HSE06 predicts that Ge<sub>S</sub> in 1T-hafnium disulfide in P-3m1 (remark: a charge may not be stable) has a charge-state transition level (1−/2−) under the CBM of 0.18 eV.